Calculations on an O vacancy near the interface of the (001) face of monoclinic HfO2 on amorphous SiO2 (interface 2, 0.8 Å deep in the monoclinic HfO2) with HSE06 (remark: one site in one model; a metastable level; the defect moves or rebonds away from this site; this method missed its lab check) yield an ε(+2/+1) − E_VBM (monoclinic HfO2) of 4.54 eV and an ε(+1/0) − E_VBM (monoclinic HfO2) of 4.25 eV.